Formula	Space group	Method	Solar absorptance of a flat surface [%]	Localized surface plasmon resonance quality factor −ε1/ε2 at 800 nm	ωp,mid/ωp,max (principal values)
Li2HgBi intermetallic	Fm-3m, no. 225	r²SCAN+rVV10	30	0.37	1